compound & space group & system & functional & remark & result \\
\hline
Ca8Bi3AsO2 & Amm2 & - & HSE06 & - & volume 26 Å³/atom \\
Co1 Rh1 & #129 & - & PBEsol & - & volume 12 Å³/atom \\
F6 Hf1 Nb1 & #225 & - & MS0 & doubtful: a missing or small moment may come from starting with too little spin, or none & formation energy -2.9 eV/atom \\
Lu1 Sc5 Se4 Te4 & #2 & - & r²SCAN & - & density of states within about 0.4 eV of the Fermi level 0.452 states/eV per atom \\
Al1 Hg1 In1 S2 Te2 & #5 & - & LDA & - & hole mass (harmonic mean over directions) 0.261 m_e \\
Cu1 Fe3 Ni1 Pt1 & #25 & at a pressure of 2.5 GPa & HSE06 & - & volume 13 Å³/atom \\
In2 Mg1 O4 & #64 & in the MgLa$_{2}$O$_{4}$ lattice & HSE06 & - & calculated band gap 1.6 eV \\
Ga4 In1 N2 P2 Sb1 & #8 & - & LDA & - & density of states within about 0.2 eV of the Fermi level 0.105 states/eV per atom \\